With PBEsol (partly with r2SCAN force constants) + T-matrix and Boltzmann transport, we obtain for lanthanum substituting for indium (LaIn) in wurtzite InN (P6_3mc, No. 186) (neutral point defects, number density 1·10²⁰ cm⁻³) (remark: the same calculation in r2SCAN missed its lab check; the host's gap nearly or wholly closes in this functional) a lattice thermal conductivity perpendicular to the c axis at 300 K of 64.4 W/(m K) and a lattice thermal conductivity along the c axis at 300 K of 65.3 W/(m K).